Calculated properties

[r2SCAN+SOC] ZrIn2(001) slab (I41/amd, No. 141), 13.6 Å film: work function = 3.86 eV
[r²SCAN] Sc8Te9Se3 (Pm, No. 6): mean distance from Se to its 4 nearest neighbours = 2.877 Å, mean distance from Te to its 4 nearest neighbours = 2.986 Å